Within HSE, O-site N complexed with Al-site Zn in alpha-Al₂O₃ (space group R3̄c, rhombohedral) (charge -1, spin 1/2, about C1 symmetry, nucleus: Al with 5 O at 1.89 to 1.95 Å and 1 N at 1.94 Å, 1.94 Å from the atom with the most spin) (remark: the isotropic part lacks core polarization) is found to have a principal ²⁷Al hyperfine value (smallest in size) of -15.2 MHz, a principal ²⁷Al hyperfine value (middle in size) of -18.7 MHz and a principal ²⁷Al hyperfine value (largest in size) of -18.8 MHz.